Computed values

Ca3Ga2Ge2 [Immm], (100) surface, 10.1 Å film | GAM | density of states N(E) averaged over approximately E<sub>F</sub> ± 0.2 eV: 0.748 states/eV per atom
MnFe<sub>2</sub>PdNi<sub>2</sub>(1 1 0) slab [P4/mmm], 5.5-Å-thick slab | HSE06 | density of states N(E) averaged over approximately E<sub>F</sub> ± 0.2 eV: 0.287 states/eV per atom | near-E<sub>F</sub> spin polarization: -33.75 % | max. atomic spin moment m<sub>s</sub>: 4.288 Bohr magnetons
Hf<sub>3</sub>Ti<sub>2</sub>In(0 1 0) slab [Cmmm], 13.2-Å-thick slab | r²SCAN+SOC | density of states N(E) averaged over approximately E<sub>F</sub> ± 0.2 eV: 1.488 states/eV per atom
In<sub>2</sub>GeSTe<sub>2</sub>(1 1 0) slab [I4mm], 11.8-Å-thick slab | vdW-DF2 (remark: doubtful) | density of states N(E) averaged over approximately E<sub>F</sub> ± 0.2 eV: 0.303 states/eV per atom
GdP [Fm-3m], (110) surface, 10.0 Å film | HSE06 | density of states N(E) averaged over approximately E<sub>F</sub> ± 0.2 eV: 0.117 states/eV per atom | max. atomic spin moment m<sub>s</sub>: 6.911 Bohr magnetons
Hf2ZrIrAu2Al3 [Amm2] | r2SCAN | density of states N(E) averaged over approximately E<sub>F</sub> ± 0.2 eV: 0.465 states/eV per atom
TiTaMoAl [P4mm] | rev-vdW-DF2 | density of states N(E) averaged over approximately E<sub>F</sub> ± 0.2 eV: 0.514 states/eV per atom | avg. Fermi velocity v<sub>F</sub>: 3.068 10⁵ m/s
Hf3O [P6322], (11-20) surface, 11.0 Å film | PBEsol | density of states N(E) averaged over approximately E<sub>F</sub> ± 0.2 eV: 0.726 states/eV per atom
TaNb<sub>2</sub>VN<sub>4</sub>(11-20) slab [P-6m2], 4.3-Å-thick slab | PBEsol | density of states N(E) averaged over approximately E<sub>F</sub> ± 0.2 eV: 0.777 states/eV per atom
CaAg<sub>2</sub>Zn<sub>2</sub> [I4/mmm] | r2SCAN | density of states N(E) averaged over approximately E<sub>F</sub> ± 0.2 eV: 0.420 states/eV per atom
MgYPt2, (110) film, about 7 Å thick, with Cd for the outermost Mg | LDA (VWN) | density of states N(E) averaged over approximately E<sub>F</sub> ± 0.2 eV: 0.277 states/eV per atom
PtAg<sub>2</sub>Cu<sub>3</sub>(11-20) slab [R3m], 6.8-Å-thick slab | HSE06 | density of states N(E) averaged over approximately E<sub>F</sub> ± 0.2 eV: 0.253 states/eV per atom